{"formula": "Ti4Zr12CdBa15O48", "sg": "#8", "xc": "r²SCANh", "formation energy [eV/atom]": -3.50}
{"formula": "Mo2CuTmO8", "sg": "#13", "xc": "an optimally tuned hybrid", "remark": "4f levels left out", "calculated band gap [eV]": 1.67}
{"formula": "InScS3", "sg": "#141", "xc": "DFT-r2SCAN", "magnetic moment per atom [μ_B/atom]": 0.00}
{"formula": "Ti4VN4", "sg": "I4/m", "xc": "DFT-r2SCAN", "shear modulus μ [GPa]": 155, "Young's modulus [GPa]": 378}
{"formula": "VNb15Ba24O64", "sg": "#160", "xc": "DFT-r2SCAN", "mean atomic volume [Å3/atom]": 17.3}
{"formula": "zinc-blende gallium phosphide", "xc": "DFT-r2SCAN", "formation energy [eV/atom]": -0.52, "experimental value": "formation enthalpy = -102.5 kJ/mol (cubic, 298 K)"}
{"formula": "ordered Hf0.25Ti0.75N(2 0 1) surface", "sg": "#65", "xc": "DFT-r2SCAN", "surface energy γ [J m⁻²]": 1.50}
{"formula": "Ge3Te2Se", "sg": "#164", "xc": "the study of doping limits (r²SCAN+rVV10, against HSE06's band edges)", "n-type Fermi-level pinning position below the conduction band edge [eV]": 0.508}